DFT results

| formula | case | method | remark | result |
|---|---|---|---|---|
| freestanding (0001)-oriented α-Al2O3 (corundum structure, R-3c) film 8 cation layers thick | 1 adsorbed HF per face per 20 Å² surface unit cell, indices based on a 4.8 × 4.8 × 13.0 Å unit cell | r²SCAN+rVV10 | not checked against measurements; sensitive to the arrangement of H; the k-mesh can miss a band edge | electron affinity (EA) based on the bulk conduction band edge, averaged over the top and bottom surfaces 2.56 eV |
| m-HfO2 (111) slab in vacuum (P21/c, 2 cation layers) | uncovered surfaces | r²SCAN+rVV10 | not checked against measurements; the k-mesh can miss a band edge | electron affinity (EA) based on the bulk conduction band edge, averaged over the top and bottom surfaces 2.79 eV |
| slab model of the orthorhombic Pca21 ZrO2 (101) surface (free-standing, 8 cation layers) | polar axis [001], positive face: F⁻ added, negative face: O → F, 2 each per 37 Å² | HSE06 on r²SCAN+rVV10 geometries | not checked against measurements; the k-mesh can miss a band edge | electron affinity χ of the positively poled surface, referenced to the bulk conduction band minimum 2.87 eV; bulk-referenced electron affinity (negative polarization face) 0.99 eV |
| m-Hf0.5Zr0.5O2 (100) slab in vacuum (P21/c, 6 cation layers) | alternating Hf and Zr planes, 2 O adsorbed as peroxide on each surface per 27 Å² cell | r²SCAN+rVV10 | not checked against measurements; the k-mesh can miss a band edge | electron affinity (EA) based on the bulk conduction band edge, averaged over the top and bottom surfaces 4.95 eV |
| free-standing brookite TiO2 nanosheet with (001) faces and 6 cation layers | indexed with a = 9.2 Å, b = 5.4 Å, c = 5.1 Å, clean slab biaxially strained by +2% | one-shot HSE06 on r²SCAN+rVV10 orbitals and geometries | not checked against measurements; one-shot gaps come out too wide in this compound; the k-mesh can miss a band edge | electron affinity (EA) based on the bulk conduction band edge, averaged over the top and bottom surfaces 3.84 eV |
| free-standing (0001) film of 4 cation layers cut from hexagonal (P-3m1) La2O3 | 3.9 x 3.9 x 6.1 Å reference cell for hkl, uncovered surfaces | HSE06 on r²SCAN+rVV10 geometries | not checked against measurements; the k-mesh can miss a band edge | electron affinity (EA) based on the bulk conduction band edge, averaged over the top and bottom surfaces 0.91 eV |
| a free-standing (110) film of 6 cation layers cut from rock salt (Fm-3m) AlN | bare | r²SCAN+rVV10 | not checked against measurements; the k-mesh can miss a band edge | electron affinity (EA) based on the bulk conduction band edge, averaged over the top and bottom surfaces 0.04 eV |